DFT results

PBEsol+U predicts that Cs2SnZn2Te4 (C2/m) has a hole eff. mass (directional harmonic avg.) of 0.732 mₑ.